DFT results

compound	case	functional	remark	segregation energy at the most stable site, relative to a substitutional site in bulk IrAl (negative = favorable segregation) [eV]
Cl substituting for Ir at the Σ3 (111)[1-10] symmetric tilt grain boundary in IrAl with the CsCl structure	one segregated atom for every 0.62 nm² of boundary	PBEsol	not checked against measurements; the solute relaxes over 1 Å off that site	-2.59
P substituting for Al at the metastable form of the coincidence interface of IrAl(110) with O-terminated α-quartz SiO2(0001)	1 solute per 1.27 nm², 10:6 surface unit cell match, twist angle 0°, SiO2 strain 1.4% and -0.6%	PBEsol	not checked against measurements; an idealized interface, with no sites tried inside the SiO2; the partner has distorted; the clean interface may be only metastable	-2.54